DFT results

La4SbP2Se (P2/m, No. 10) by HSE06 => density of states within about 0.4 eV of the Fermi level 0.260 states/eV per atom
scandium monosulphide (P6_3/mmc, No. 194), (11-20) slab, 7.2-Å-thick slab by r2SCAN => density of states within about 0.4 eV of the Fermi level 0.662 states/eV per atom
intermetallic SrCuIn3 (I4mm, No. 107), (100) slab, 6.7-Å-thick slab by PBEsol => density of states within about 0.2 eV of the Fermi level 0.593 states/eV per atom
HfCo2B2 (I4/mmm) by r2SCAN => density of states within about 0.4 eV of the Fermi level 0.386 states/eV per atom
ordered TiMoSe0.5Te3.5 (P3m1, No. 156), P substitutional on Te (site 2 of 7), 1 out of 21 by rVV10 => density of states within about 0.4 eV of the Fermi level 0.426 states/eV per atom
MgLa2SiO6 (I4/m, No. 87), (100) slab, 10.7-Å-thick slab by PBEsol => electron affinity 2.50 eV
cesium strontium trifluoride (P4/mbm, No. 127) by r2SCAN => lattice constant a 6.691 Å, lattice constant c 4.792 Å
barium gold nitride (Ba2AuN) (R-3m, No. 166) by MACE-MPA-0+D3(BJ) (machine-learned potential) => formation energy -0.56 eV/atom
NaLaHf2O6 (Imm2), neutral F interstitial, 30-atom cell by r2SCAN+D3(BJ) => net spin moment of the cell 1 μB, largest spin moment on one atom 0.505 μB
ScAsSe (Pnma, No. 62) by HISS => electron effective mass 0.40 m_e
rubidium silver bromide (RbAgBr3) (I4/m, No. 87), neutral missing Ag atom (site 2 of 2), 30-atom cell, chemical potentials of the pure elements by PET-OMAD-S (machine-learned potential) => formation energy 1.31 eV
titanium(II) oxide (P-62m, No. 189), Mg substitutional on Ti (6-fold site), 1 out of 18 by PBEsol => density of states within about 0.4 eV of the Fermi level 0.174 states/eV per atom
tantalum tungsten selenide (TaW3Se8) (Pmm2, No. 25), neutral missing Se atom (site 3 of 4), 24-atom cell, chemical potentials of the pure elements by rev-vdW-DF2 => formation energy 2.81 eV
intermetallic RhAuCu2 (P4/mmm, No. 123), (110) slab, 3.9-Å-thick slab by PBEsol => work function 5.22 eV
intermetallic MgYScAl (F-43m, No. 216), (110) slab, 7.5-Å-thick slab by PBEsol => density of states within about 0.2 eV of the Fermi level 0.864 states/eV per atom
NaH2I (P2_1/m, No. 11) by HSE06+D3 => lattice constant a 4.451 Å, lattice constant b 4.480 Å, lattice constant c 9.497 Å, density 2.666 g/cm³, mean distance to the nearest neighbour 1.824 Å, β of the conventional cell 91.76 °
PbSnSe2 (Cmmm) by BEEF-vdW (remark: doubtful: it includes the strain energy of another functional's geometry) => formation energy -0.51 eV/atom
intermetallic Ba2SrBi2 (P-3m1, No. 164) by PBEsol => volume 43.0 Å³/atom
intermetallic CaSc4Ga5 (P4/mmm, No. 123) by r2SCAN => formation energy -0.61 eV/atom
intermetallic Ca3Ag2Zn (Cmmm, No. 65), (100) slab, 12.8-Å-thick slab by HSE06 => density of states within about 0.2 eV of the Fermi level 0.692 states/eV per atom
intermetallic V2Pt9Zn (P4/mmm, No. 123), neutral missing Zn atom, 48-atom cell, chemical potentials of the pure elements by r2SCAN => formation energy 2.10 eV
ordered Mg0.125Cd0.875O (P3m1, No. 156), Cu substitutional on Cd (site 1 of 3), 7.14% Cu substitution by HISS => calculated widest gap near the Fermi level 1.973 eV, calculated gap between filled and empty levels 1.973 eV, net spin moment of the cell 1 μB, largest spin moment on one atom 0.805 μB
BaMnP2S8 (P-3, No. 147), (11-20) slab, 8.7-Å-thick slab by HSE06 => largest spin moment on one atom 4.083 μB
CaGa2SiN4 (I-42m, No. 121), (100) slab, 12.3-Å-thick slab by PBEsol => electron affinity 4.94 eV
zirconium niobium silicide (Zr2NbSi2) (P4/mbm, No. 127) by PBEsol => elastic Debye temperature 532.6 K
lanthanum aluminum germanide (La2Al2Ge) (Cmcm, No. 63) by HSE06 (remark: doubtful: it includes the strain energy of another functional's geometry) => formation energy -0.76 eV/atom
zinc tin arsenide (Zn2SnAs3) (Cc, No. 9) by HSE06 => density of states within about 0.4 eV of the Fermi level 0.342 states/eV per atom
Hf8CN5 (Cm, No. 8), neutral missing Hf atom (site 6 of 8), supercell size: 28 atoms by r2SCAN => mean outward shift of the defect site's first shell of neighbours 0.086 Å, largest shift of a host atom 0.177 Å
intermetallic TaIrAl (P-62m, No. 189) by PET-MAD-S 1.6 (machine-learned potential) => shear modulus (Hill average) 84.95 GPa, Young's modulus (Hill average) 222.7 GPa, elastic constant C11 334.9 GPa, elastic constant C12 163.9 GPa, elastic constant C13 113.0 GPa, elastic constant C33 321.7 GPa
copper platinum fluoride (CuPtF6) (P-1, No. 2), Cr substitutional on Pt, 1 out of 6 by mBEEF (remark: doubtful: it includes the strain energy of another functional's geometry) => substitution energy -5.63 eV
Ta3NbC2N2 (P-6m2), (11-20) surface, 7.4 Å film by r2SCAN+SOC => work function 4.38 eV
intermetallic Pt3In2 (P6_3/mmc, No. 194), Si substitutional on In (site 3 of 3), 1 out of 16 by r2SCAN+D3(BJ)-ATM (remark: doubtful: it includes the strain energy of another functional's geometry) => substitution energy 0.23 eV